We ran r2SCAN on fcc Cu Σ9 (114)[1-10] symmetrical tilt grain boundary with In impurity (1.08 nm² per solute atom) (remark: only its sign was checked against measurements) and found that its Rice-Wang embrittlement energy per solute atom, signed negative for embrittlers and positive for cohesion enhancers, solute at its lowest-energy site on either fracture surface is -0.73 eV and its change in work of separation per unit area (solute at its most stable site on either fracture surface) is -0.11 J/m². When an O atom (bonded to 3 In and 1 Ga; to 2 In and 1 Ga without the defect; 3.31 Å from the defect) at an O vacancy holding one H (charge -1; as H on metal; the missing O was bonded to 2 In and 1 Ga; nearest metals In at 1.9 Å, In at 2.0 Å, Ga at 2.8 Å, In at 3.4 Å and In at 3.4 Å) in amorphous In-Ga oxide (In:Ga = 2:1) is calculated with r2SCAN (remark: such values missed their lab check; a learned potential made the glass; it may ionize in a larger cell; metals trap two of the electrons, and in HSE06 such forms are almost never as stable as charge +1; includes a lasting rearrangement of the glass), the C_Q(¹⁷O) is -4.50 MHz and the quadrupole asymmetry parameter η is 0.71. When interstitial chlorine near the interface between amorphous Al2O3 and the underlying amorphous InGaZnO4 (at a depth of 0.9 Å in amorphous InGaZnO4 from interface 1, first shell of 1 Ga + 1 Zn for defect charge +1 and 1 Ga + 1 Zn for -1) is calculated with r2SCAN (remark: one site in one model; shallow levels aren't counted; includes a wider rearrangement of the stack; the defect moves or rebonds away from this site), the stable defect charge at EF − EV = 0, with EV that of a-InGaZnO4 is 1 e and the stable charge state at the CBM of amorphous InGaZnO4 is -1 e. When an In atom (bonded to 6 O; 3.91 Å from the defect) at an O vacancy (charge 0; the missing O was bonded to 3 In; nearest metals In at 1.8 Å, In at 1.9 Å, In at 2.4 Å, Zn at 3.0 Å and In at 3.8 Å) in amorphous indium-zinc oxide (5:1 In:Zn) is calculated with HSE06 on r²SCAN geometries (remark: such values missed their lab check, which had only other elements; a learned potential made the glass), the indium-115 quadrupolar coupling C_Q is 337 MHz. We ran ωB97X-D3(BJ) on the gas-phase protolysis Zn(C2H5)2 + (CH3)3CNH2 → Zn((CH3)3CNH)(C2H5) + C2H6 and found that its entropy of the singlet transition state relative to the separated reactants at 298 K and 1 bar is -173.3 J/(mol K) and its vibrational zero-point component of Δ‡H on the singlet PES referenced to the separated reactants is -10.6 kJ mol⁻¹. When an In atom (bonded to 5 O; 3.05 Å from the defect) at an O vacancy holding two H (charge 0; as two H on metals; the missing O was bonded to 2 In and 2 Zn; nearest metals Zn at 1.9 Å, In at 2.2 Å, In at 2.5 Å, Zn at 2.7 Å and Zn at 3.6 Å) in amorphous indium-zinc oxide (1:5 In:Zn) is calculated with LAK on r²SCAN geometries (remark: such values missed their lab check, which had only other elements; a learned potential made the glass), the indium-115 quadrupolar coupling C_Q is 345 MHz. When an ordered monolayer of the phosphonic acid C18H39O3P (R-PO(OH)2 → RPO3H* + ½ H2, R = octadecyl) on bare RuAl(110) (3.99 molecules per nm², 1 per cell) is calculated with r²SCAN+rVV10 on rev-vdW-DF2 geometries (remark: this kind of calculation missed its lab check; r2SCAN+rVV10's magnetism here may be an artefact; such changes were mostly too negative), the work-function modification Δϕ due to the coating is -1.23 eV. When a C atom (bonded to 3 H and C; one of 2 alike) of intact adsorbed ZnEt2 on hydroxylated (-111) surface of monoclinic ZrO2 with 4.5 bridging OH groups per nm² (surface coverage 0.75 nm⁻²) is calculated with PBEsol ΔSCF on r²SCAN+rVV10 geometries (remark: not checked against measurements; a bond of the surface opens), the C 1s CLS referenced to C bonded to 3 H and C in the free ZnEt2 molecule is -1.43 eV. When the reaction N-SiH(NMe2)2* + N → N-Si(NMe2)2* + NH (hydrogen abstraction by a radical; following N-H* + SiH(NMe2)3 → N-SiH(NMe2)2* + HNMe2; the grafted Si is bonded to one NH of the surface) on β-Si3N4(0001) terminated with 6.0 NH2 and 6.0 NH groups per nm² (calculated in a cell of 1.50 square nanometers) is calculated with r²SCAN+rVV10 (remark: not checked against measurements), the reaction barrier with respect to the adsorbed initial state is 0.45 eV, the energy of the activated complex with the isolated reactants taken as zero is 0.32 eV, the ΔE‡_rev (adsorbed products → TS) is 0.13 eV and the overall ΔE‡ including the desorption step (greatest rise from any state to any that follows it) is 0.56 eV. When an O atom (neighbours Ga at 1.93 Å (which has 4 O), Ga at 1.95 Å (5 O), Ga at 1.95 Å (3 O), Zn at 2.37 Å (6 O); 2.67 Å from the defect) at an O vacancy (charge 0; the missing O was bonded to 3 Ga; nearest metals Ga at 1.5 Å, Ga at 1.6 Å, Ga at 2.8 Å, Ga at 3.1 Å and Ga at 3.7 Å) in amorphous Ga-Zn oxide (Ga:Zn = 5:1) is calculated with r²SCAN ΔSCF (remark: not checked against measurements; a learned potential made the glass), the O 1s binding energy relative to the average for oxygen in the defect-free film is 0.19 eV. We ran DD-PBE0 on HSE06 geometries on a sulfur–tantalum defect pair (S_O–Ta_Hf) in monoclinic HfO2 (charge 0, spin 1/2, on the O site with 3 Hf at a mean 2.08 Å, about C1 symmetry, nucleus: Ta with 6 O at 2.08 to 2.21 Å and 1 S at 2.32 Å, part of the defect and with the most spin) (remark: transition-metal guests' couplings missed their lab check; the orbital term is left out, and may be large; the isotropic part lacks core polarization) and found that its ¹⁸¹Ta anisotropic hyperfine parameter b (A∥ = a + 2b) is -57.8 MHz. When a hydroxyl's H at interstitial H (charge +1) in amorphous In-Ga-Zn oxide (In:Ga:Zn = 1:2:1) is calculated with HSE06 on r²SCAN geometries (remark: such values missed their lab check, which had only other elements; a learned potential made the glass; some sites include a lasting rearrangement of the glass), the mean magnitude of the ²H quadrupolar coupling constant C_Q over the 3 sites whose O is bonded to 2 In and 1 Zn is 0.266 MHz, the mean magnitude of the ²H quadrupolar coupling constant C_Q over the 5 sites whose O is bonded to 1 In and 1 Ga is 0.203 MHz and the size of the quadrupole coupling C_Q of ²H (mean over the 3 sites where its O is bonded to 1 In, 1 Ga and 1 Zn) is 0.218 MHz.